First-principles data

aqueous Si(OH)$_2$O(SiH$_2$O) + H$_3$PO$_4$ ring-opening reaction (Si–O scission at Si(OH)$_2$-O, cluster model of strained SiO$_2$), 3 further explicit waters, etchant at 1 mol/L, associative path
functional: ωB97M-V/SMD//B3LYP-D4
remark: this method missed its lab check
ΔG$_{RC}$ relative to isolated reactants (T = 25 °C): 18.5 kJ/mol
activation free energy from the separated reactants to the first transition state (Si–O bond formation) at 25 °C: 23.8 kJ/mol
ΔG(INT1, adduct) at 25 °C relative to separated reactants: -1.4 kJ/mol
relative free energy at 25 °C of the adduct formed as the second intermediate, with the sum of the isolated reactants set to zero: 15.7 kJ/mol
ΔG‡(TS3) relative to separated reactants (Si–O scission + 2 H transfers, 25 °C): 24.1 kJ/mol
ΔG$_{PC}$ relative to isolated reactants (T = 25 °C): -83.7 kJ/mol

the aqueous cleavage of the Hf-O bond of Hf(OH)3-OSi(OH)3 (a cluster model of a silicate of Hf) by F⁻, 3 further explicit waters, etchant at 1 mol/L, a path on which the metal first binds the new group
functional: ωB97M-V/SMD//B3LYP-D4
remark: this method missed its lab check; includes the metal's uptake of water; the metal may hold too few waters; forms with a further bridge, which can be much lower, were left out
ΔG$_{RC}$ relative to isolated reactants (T = 25 °C): -22.0 kJ/mol
activation free energy from the separated reactants to the first transition state (Hf–F bond formation) at 25 °C: 1.9 kJ/mol
ΔG of the first intermediate (bond unbroken, new non-aqua ligand on the metal) vs. separated reactants at 25 °C: -73.8 kJ/mol
Gibbs free energy change from the isolated reactants to the second transition state (involving 2 H transfers) at 25 °C: -35.2 kJ/mol
relative free energy of the bond-intact second intermediate bearing a new non-aqua ligand on the metal (25 °C, sum of isolated reactants set to zero): -44.9 kJ/mol
G(TS3, Hf-O breaking) − ΣG(isolated reactants) at 25 °C: -19.8 kJ/mol

the aqueous cleavage of the Si-N bond of SiCl(OH)2-NHSiH3 (a cluster model of nitride with leftover Cl) by F⁻, 3 further explicit waters, etchant at 1 mol/L, associative path
functional: LC-ωPBE-D3(BJ)/SMD//B3LYP-D4
remark: this method missed its lab check
ΔG$_{RC}$ relative to isolated reactants (T = 25 °C): 16.8 kJ/mol
activation free energy from the separated reactants to the first transition state (Si–F bond formation) at 25 °C: 33.2 kJ/mol
Gibbs free energy of the intermediate (adduct) relative to the separated reactants at 25 °C: -0.8 kJ/mol
ΔG(separated reactants → TS2) for Si–N bond cleavage with 2 transfers of H at 25 °C: 77.0 kJ/mol
ΔG$_{PC}$ relative to isolated reactants (T = 25 °C): -17.9 kJ/mol

aqueous cleavage of the Si-O bond of Si(OH)-O at a bridgehead of the cage Si(OSiH2O)3SiH (a cluster model of SiO2) by HF2⁻, 3 further explicit waters, etchant at 1 mol/L, associative path
functional: PBE0-D3(BJ)/SMD//B3LYP-D4
remark: this method missed its lab check
ΔG$_{RC}$ relative to isolated reactants (T = 25 °C): 18.1 kJ/mol
activation free energy from the separated reactants to the first transition state (Si–F bond formation) at 25 °C: 51.3 kJ/mol
Gibbs free energy of the intermediate (adduct) relative to the separated reactants at 25 °C: 36.2 kJ/mol
Gibbs free energy of TS2 (Si–O bond cleavage with H transfer) relative to the separated reactants at 25 °C: 44.5 kJ/mol
ΔG$_{PC}$ relative to isolated reactants (T = 25 °C): 7.8 kJ/mol

the aqueous cleavage of the Si-N bond of Si(NH2)2F-NHSiH3 (a cluster model of silicon nitride) by water, 2 further explicit waters, in pure water, associative path
functional: LC-ωPBE-D3(BJ)/SMD//B3LYP-D4
remark: this method missed its lab check
ΔG$_{RC}$ relative to isolated reactants (T = 25 °C): 19.3 kJ/mol
activation free energy from the separated reactants to the first transition state (Si–O bond formation) at 25 °C: 43.9 kJ/mol
ΔG(INT1, adduct) at 25 °C relative to separated reactants: 40.9 kJ/mol
Gibbs free energy change from the isolated reactants to the second transition state (involving 3 H transfers) at 25 °C: 62.3 kJ/mol
relative free energy at 25 °C of the adduct formed as the second intermediate, with the sum of the isolated reactants set to zero: -28.6 kJ/mol
Gibbs energy ΔG at 25 °C of the third intermediate (an adduct) referenced to infinitely separated reactants: 29.1 kJ/mol

the aqueous cleavage of the Si-C bond of SiF3-CH3 (a cluster model of a low-k organosilicate) by F⁻, no further explicit waters, etchant at 1 mol/L, associative path
functional: ωB97M-V/SMD//B3LYP-D4
remark: this method missed its lab check; with so few waters the separated reactants lie too high, so the etchant seems too reactive
ΔG$_{RC}$ relative to isolated reactants (T = 25 °C): 15.8 kJ/mol
Gibbs free energy of the intermediate (adduct) relative to the separated reactants at 25 °C: -83.9 kJ/mol

hydrolysis of the Si–N bond in the silicon nitride cluster model Si(NH$_2$)$_2$F-NH$_2$ by water in aqueous solution, 3 further explicit waters, in pure water, associative path
functional: DLPNO-CCSD(T)/CBS//B3LYP-D4 plus ωB97M-V/SMD solvation
remark: this method missed its lab check
ΔG$_{RC}$ relative to isolated reactants (T = 25 °C): 19.7 kJ/mol
activation free energy from the separated reactants to the first transition state (Si–O bond formation) at 25 °C: 48.3 kJ/mol
ΔG(INT1, adduct) at 25 °C relative to separated reactants: 47.2 kJ/mol
Gibbs free energy change from the isolated reactants to the second transition state (involving 3 H transfers) at 25 °C: 76.4 kJ/mol
relative free energy at 25 °C of the adduct formed as the second intermediate, with the sum of the isolated reactants set to zero: -24.9 kJ/mol
G(TS3, Si-N breaking) − ΣG(isolated reactants) at 25 °C: 2.0 kJ/mol

F⁻-induced Si–N bond scission in Si(NHSiH$_3$)F$_2$-NHSiH$_3$ (a cluster representing silicon nitride) in water, 3 further explicit waters, etchant at 1 mol/L, associative path
functional: LC-ωPBE-D3(BJ)/SMD//B3LYP-D4
remark: this method missed its lab check
ΔG$_{RC}$ relative to isolated reactants (T = 25 °C): 30.1 kJ/mol
relative Gibbs energy of TS1 (Si-O bond forming and H transfer, 25 °C, separated reactants taken as zero): 60.7 kJ/mol
ΔG(INT1, adduct) at 25 °C relative to separated reactants: 24.8 kJ/mol
Gibbs free energy change from the isolated reactants to the second transition state (involving 2 H transfers) at 25 °C: 47.2 kJ/mol
relative free energy at 25 °C of the adduct formed as the second intermediate, with the sum of the isolated reactants set to zero: 13.7 kJ/mol
ΔG‡ for Si-F bond formation via TS3 measured from the separated reactants at 25 °C: 53.0 kJ/mol

aqueous cleavage of the Si-O bond of Si(CH3)2(OSi(CH3)3)-OSi(CH3)3 by acid hydrolysis with H3O⁺, 3 further explicit waters, etchant at 1 mol/L, direct path with no adduct
functional: r2SCAN-D4/SMD//B3LYP-D4
remark: this method missed its lab check; probably too high, as the hydronium must stay beside the bond
ΔG$_{RC}$ relative to isolated reactants (T = 25 °C): 21.7 kJ/mol
ΔG$_{PC}$ relative to isolated reactants (T = 25 °C): 33.7 kJ/mol

the aqueous cleavage of the Si-Ge bond of SiH2(OH)-GeH3 (a cluster model of SiGe) by OH⁻, 3 further explicit waters, etchant at 1 mol/L, associative path
functional: ωB97M-V/SMD//B3LYP-D4
remark: this method missed its lab check
ΔG$_{RC}$ relative to isolated reactants (T = 25 °C): -15.6 kJ/mol
activation free energy from the separated reactants to the first transition state (Si–O bond formation) at 25 °C: 43.5 kJ/mol
ΔG(INT1, adduct) at 25 °C relative to separated reactants: 3.8 kJ/mol
relative Gibbs energy ΔG of INT2 (bond cleaved, incoming group bound to the central atom, 25 °C, separated reactants as zero): -36.3 kJ/mol
Gibbs free energy of TS3 (H transfer) relative to the separated reactants at 25 °C: -17.8 kJ/mol
ΔG$_{PC}$ relative to isolated reactants (T = 25 °C): -94.9 kJ/mol

the aqueous cleavage of the Si-Si bond of SiH2(OH)-Si(OH)3 (a cluster model of silicon) by HF2⁻, 3 further explicit waters, etchant at 1 mol/L, associative path
functional: LC-ωPBE-D3(BJ)/SMD//B3LYP-D4
remark: this method missed its lab check
ΔG$_{RC}$ relative to isolated reactants (T = 25 °C): 6.8 kJ/mol
relative Gibbs energy of TS1 (Si-F bond forming and H transfer, 25 °C, separated reactants taken as zero): 60.0 kJ/mol
ΔG(INT1, adduct) at 25 °C relative to separated reactants: 9.5 kJ/mol
ΔG$_{TS2}$ relative to the free reactants (Si-F bond forming, T = 25 °C): 84.7 kJ/mol
relative free energy at 25 °C of the adduct formed as the second intermediate, with the sum of the isolated reactants set to zero: 56.9 kJ/mol
Gibbs energy of the third transition state relative to the separated reactants (Si-Si breaks, 25 °C): 109.4 kJ/mol

Si–O bond cleavage in Si(OH)$_3$-OSiF$_3$ (a cluster model of SiO$_2$) by HF$_2$⁻ in aqueous solution, 3 further explicit waters, etchant at 1 mol/L, associative path
functional: r2SCAN-D4/SMD//B3LYP-D4
remark: this method missed its lab check
ΔG$_{RC}$ relative to isolated reactants (T = 25 °C): -6.3 kJ/mol
activation free energy from the separated reactants to the first transition state (Si–F bond formation) at 25 °C: 20.3 kJ/mol
Gibbs free energy of the intermediate (adduct) relative to the separated reactants at 25 °C: 0.6 kJ/mol
Gibbs free energy of TS2 (Si–O bond cleavage with H transfer) relative to the separated reactants at 25 °C: 19.8 kJ/mol
ΔG$_{PC}$ relative to isolated reactants (T = 25 °C): -12.1 kJ/mol